Sr3Pd2Au3 (Cmcm, no. 63) | r²SCAN | volume 25.9 Å3/atom